| Compound | Space group | System | Theory | DOS within ~0.2 eV of EF [states/eV per atom] |
|---|---|---|---|---|
| tetragonal BaIn4 | I4/mmm, no. 139 | - | PBEsol | 0.275 |
| rock-salt VC | - | (001) surface, d_slab = 4.1 Å | PBEsol | 0.485 |